Within HSE06 on r2SCAN geometries, an O atom (bonded to 1 In and 2 Ga; 3.66 Å from the defect) at an O vacancy (charge 0; the missing O was bonded to 3 In; nearest metals In at 1.8 Å, In at 2.0 Å, In at 2.0 Å, Ga at 3.2 Å and In at 3.6 Å) in amorphous In-Ga oxide (In:Ga = 1:1) (remark: such values missed their lab check; a learned potential made the glass) is found to have a ¹⁷O QCC (C_Q) of 5.05 MHz.
Within LAK on r2SCAN geometries, an O atom (bonded to 1 Ga and 3 Zn at 1.91 to 2.12 Å) in amorphous InGaZnO4 (cooled at 270 K/ps) (defect-free, quenched sample 2) (remark: such values missed their lab check; a learned potential made the glass) is found to have a ¹⁷O QCC (C_Q) of 2.86 MHz.
An O atom (neighbours Ga at 1.93 Å (which has 4 O), Zn at 1.96 Å (3 O), Zn at 1.97 Å (4 O), In at 2.25 Å (6 O); 2.26 Å from the defect) at an O vacancy (charge 0; the missing O was bonded to 2 In, 1 Ga and 1 Zn; nearest metals Zn at 1.8 Å, In at 1.8 Å, Ga at 2.3 Å, In at 2.6 Å and Zn at 3.3 Å) in amorphous In-Ga-Zn-O (In:Ga:Zn = 1:3:6) was studied in LAK on r2SCAN geometries (remark: such values missed their lab check; a learned potential made the glass; it may ionize in a larger cell; the sign means little, as η is near 1), where its ¹⁷O QCC (C_Q) equals -1.78 MHz and its quadrupolar asymmetry equals 0.89.
Within LAK on r2SCAN geometries, an O atom (bonded to 1 In and 2 Ga; 2.86 Å from the defect) at an O vacancy holding one H (charge +1; as H on metal; the missing O was bonded to 1 In, 1 Ga and 2 Zn; nearest metals Zn at 2.0 Å, Zn at 2.0 Å, In at 2.5 Å, Ga at 2.9 Å and Ga at 3.2 Å) in amorphous In-Ga-Zn-O (In:Ga:Zn = 3:1:2) (remark: such values missed their lab check; a learned potential made the glass) is found to have a ¹⁷O QCC (C_Q) of 4.69 MHz.
An O atom (bonded to 2 Ga and 1 Zn; 3.90 Å from the defect) at an O vacancy holding one H (charge -1; as H on metal; the missing O was bonded to 3 Ga; nearest metals Ga at 1.6 Å, Ga at 1.8 Å, Ga at 2.1 Å, Ga at 3.4 Å and Ga at 3.4 Å) in non-crystalline Ga-Zn oxide of metal composition Ga:Zn = 5:1 was studied in r²SCAN (remark: such values missed their lab check; a learned potential made the glass; metals trap two of the electrons, and in HSE06 such forms are almost never as stable as charge +1; the sign means little, as η is near 1), where its ¹⁷O QCC (C_Q) equals 5.51 MHz and its quadrupolar asymmetry equals 0.95.
An O atom (bonded to 2 Ga and 1 Zn; to 3 Ga and 1 Zn without the defect; 3.11 Å from the defect) at an O vacancy holding one H (charge +1; as H on metal; the missing O was bonded to 2 In, 1 Ga and 1 Zn; nearest metals In at 2.1 Å, In at 2.2 Å, Ga at 2.2 Å, Zn at 2.6 Å and Zn at 3.6 Å) in amorphous In-Ga-Zn-O (In:Ga:Zn = 1:3:2) was studied in r²SCAN (remark: such values missed their lab check; a learned potential made the glass), where its ¹⁷O QCC (C_Q) equals -4.11 MHz and its quadrupolar asymmetry equals 0.59.
Within r²SCAN, an O atom (bonded to 3 Ga; 3.74 Å from the defect) at an O vacancy holding one H (charge -1; as H on metal; the missing O was bonded to 3 Ga; nearest metals Ga at 1.6 Å, Ga at 1.9 Å, Ga at 2.4 Å, Ga at 3.2 Å and Ga at 3.5 Å) in Ga2O3 in the amorphous phase (remark: such values missed their lab check; a learned potential made the glass; metals trap two of the electrons, and in HSE06 such forms are almost never as stable as charge +1; the sign means little, as η is near 1) is found to have a ¹⁷O QCC (C_Q) of -4.93 MHz and a quadrupolar asymmetry of 0.90.
Within LAK on r2SCAN geometries, an O atom (bonded to 2 In and 1 Ga; 3.22 Å from the defect) at an O vacancy (charge 0; the missing O was bonded to 1 In, 2 Ga and 1 Zn; nearest metals Ga at 1.6 Å, In at 1.7 Å, Ga at 2.5 Å, Zn at 2.6 Å and In at 3.8 Å) in amorphous In-Ga-Zn-O (In:Ga:Zn = 1:2:1) (remark: such values missed their lab check; a learned potential made the glass) is found to have a ¹⁷O QCC (C_Q) of 3.99 MHz.
Within LAK on r2SCAN geometries, an O atom (bonded to 1 In and 2 Ga; 2.40 Å from the defect) at interstitial H (charge +1; as a hydroxyl; nearest metals Ga at 2.4 Å, In at 2.5 Å, Ga at 2.5 Å, Zn at 2.6 Å and Ga at 2.9 Å) in amorphous In-Ga-Zn-O (In:Ga:Zn = 2:2:1) (remark: such values missed their lab check; a learned potential made the glass) is found to have a ¹⁷O QCC (C_Q) of 4.30 MHz.
Within HSE06 on r2SCAN geometries, an O atom (bonded to 1 In, 1 Ga and 1 Zn at 1.83 to 2.12 Å) in amorphous In-Ga-Zn-O (In:Ga:Zn = 2:1:1) (defect-free, melt-quenched sample 5) (remark: such values missed their lab check; a learned potential made the glass) is found to have a ¹⁷O QCC (C_Q) of 4.39 MHz.
Within r²SCAN, an O atom (of a hydroxyl; neighbours In at 2.23 Å (which has 6 O), In at 2.25 Å (6 O), In at 2.36 Å (6 O); H at 0.989 Å; 0.99 Å from the defect) at interstitial H (charge +1; as a hydroxyl; nearest metals In at 2.6 Å, In at 2.7 Å, In at 2.8 Å, In at 2.9 Å and In at 3.0 Å) in non-crystalline In-Ga oxide of metal composition In:Ga = 3:1 (remark: such values missed their lab check; a learned potential made the glass; includes a lasting rearrangement of the glass) is found to have a ¹⁷O QCC (C_Q) of -5.34 MHz and a quadrupolar asymmetry of 0.23.
Within LAK on r2SCAN geometries, an O atom (bonded to 4 Zn at 1.93 to 1.98 Å) in non-crystalline Ga-Zn oxide of metal composition Ga:Zn = 1:2 (defect-free, melt-quenched sample 1) (remark: such values missed their lab check; a learned potential made the glass) is found to have a ¹⁷O QCC (C_Q) of 2.98 MHz.
Within r²SCAN, an O atom (bonded to 1 Ga and 2 Zn; 2.88 Å from the defect) at an O vacancy holding one H (charge +1; as H on metal; the missing O was bonded to 2 Ga and 2 Zn; nearest metals Zn at 1.8 Å, Zn at 2.0 Å, Ga at 2.5 Å, Zn at 3.0 Å and Ga at 3.0 Å) in amorphous Ga-Zn oxide (Ga:Zn = 1:1) (remark: such values missed their lab check; a learned potential made the glass) is found to have a ¹⁷O QCC (C_Q) of 5.11 MHz and a quadrupolar asymmetry of 0.51.
Within r²SCAN, an O atom (bonded to 1 In and 3 Zn at 1.94 to 2.13 Å) in non-crystalline In-Zn oxide of metal composition In:Zn = 1:3 (defect-free, melt-quenched sample 1) (remark: such values missed their lab check; a learned potential made the glass) is found to have a ¹⁷O QCC (C_Q) of -1.35 MHz and a quadrupolar asymmetry of 0.76.
An O atom (bonded to 2 In and 1 Zn; 3.08 Å from the defect) at an O vacancy holding one H (charge -1; as H on metal; the missing O was bonded to 3 In and 1 Ga; nearest metals Ga at 1.4 Å, In at 2.0 Å, In at 2.5 Å, In at 3.6 Å and Ga at 3.9 Å) in amorphous In-Ga-Zn-O (In:Ga:Zn = 3:1:1) was studied in LAK on r2SCAN geometries (remark: such values missed their lab check; a learned potential made the glass; metals trap two of the electrons, and in HSE06 such forms are almost never as stable as charge +1), where its ¹⁷O QCC (C_Q) equals 4.45 MHz.
Within r2SCAN with semicore states, an O atom (bonded to 4 In at 2.10 to 2.20 Å) in non-crystalline In-Zn oxide of metal composition In:Zn = 2:1 (defect-free, melt-quenched sample 1) (remark: such values missed their lab check; a learned potential made the glass) is found to have a ¹⁷O QCC (C_Q) of -2.29 MHz.
Within HSE06 on r2SCAN geometries, an O atom (bonded to 4 In; 3.29 Å from the defect) at an O vacancy holding one H (charge +1; as H on metal; the missing O was bonded to 1 In and 2 Zn; nearest metals In at 1.8 Å, Zn at 2.1 Å, Zn at 2.7 Å, In at 3.6 Å and In at 3.6 Å) in non-crystalline In-Zn oxide of metal composition In:Zn = 5:1 (remark: such values missed their lab check; a learned potential made the glass; the sign means little, as η is near 1) is found to have a ¹⁷O QCC (C_Q) of -2.29 MHz.